DFT results

BeNi3Al2 (Cmmm), (010) surface, 6.0 Å film / PW91 / work function: 4.5 eV
SnCa (Cmcm, orthorhombic), (010)-oriented surface, film thickness 11.5 Å / LDA / work function: 2.8 eV
AuPd, thin film exposing the (11-20) face, parent-cubic {110} orientation, with a thickness of about 7 Å / PBE / work function: 4.9 eV
NiFe (P4mm), (110) surface, 5.3 Å film / PBE / work function: 4.6 eV
SnTiSe4 (P2/m, monoclinic), ultrathin sheet, N = 4 layers / rVV10 / work function: 5.8 eV
CoRuSi2, thin film exposing the (001) face, ~9 Å thick, outermost Ru replaced by Ir / PBE / work function: 4.7 eV
NiPdSi2, thin film exposing the (010) face, slab thickness of about 12 Å, indexed in the ordered cell, Pd atoms nearest the surface replaced with Pt / optB88-vdW / work function: 4.7 eV
Al5Ni2 (C2/m, monoclinic), (100)-oriented surface, film thickness 8.9 Å / PBEsol / work function: 4.1 eV